Li3BrI2 [Imm2, #44], (010) slab, 13.1 Å film | r2SCAN+rVV10 | surface energy σ: 0.23 J m⁻²
Ti3In intermetallic [Fm-3m, #225], (110) slab, 6.9 Å film | PET-OMat-S (machine-learned potential) (remark: doubtful: the cell's symmetry or starting geometry may have kept it from a lower structure) | surface energy σ: 1.46 J m⁻²
MgNi2As [Cmcm], (010) surface, 14.4 Å film | PET-OMat-S (machine-learned potential) | surface energy σ: 1.15 J m⁻²
CoAsO4 [Imma, #74], (110) slab, 8.0 Å film | DFT-HSE06 | surface energy σ: 1.03 J m⁻²
tungsten diarsenide (WAs2) [C2/m, #12], (010) slab, 6.6 Å film | DFT (LDA) (remark: doubtful: it includes the strain energy of another functional's geometry) | surface energy σ: 1.76 J m⁻²
Mg2CoSn intermetallic [P63/mmc, #194], (0001) slab, 8.6 Å film | SevenNet-0 (machine-learned potential) | surface energy σ: 0.74 J m⁻²
Mo3Al2C [P4132], (001) surface, 5.1 Å film | DFT-r2SCAN | surface energy σ: 2.62 J m⁻²
NiAl5 intermetallic [P-3m1, #164], (11-20) slab, 4.2 Å film | MEAM (force field) | surface energy σ: 0.98 J m⁻²
calcium iridium boride Ca3Ir2B [C2/c, #15], (110) slab, 12.2 Å film | DFT-HSE06 (remark: doubtful: it includes the strain energy of another functional's geometry) | surface energy σ: 0.90 J m⁻²
MgZrAg intermetallic [P4/nmm, #129], (101) slab, 12.6 Å film | DFT-PBEsol | surface energy σ: 1.46 J m⁻²
triuranium octoxide (U3O8) [Cmmm, #65], (100) slab, 3.5 Å film | SevenNet-l3i5 (machine-learned potential) | surface energy σ: 0.63 J m⁻²
cesium potassium mercury antimonide Cs2K2HgSb2 [R-3m, #166], (11-20) slab, 9.1 Å film | PET-OMAD-S (machine-learned potential) | surface energy σ: 0.19 J m⁻²